Calculations on LiTaIrGa (F-43m) with r2SCAN meta-GGA yield an average electron effective mass of 0.37 m0. Calculations on SiC3N4 (Pm) with DFT (PBEsol) yield an average electron effective mass of 0.75 m0. Calculations on Hg3PbS4 (P-43m) with DFT (PBEsol) yield an average electron effective mass of 0.54 m0. Calculations on SrCaAuP (F-43m) with DFT (PBEsol) yield an average electron effective mass of 0.13 m0.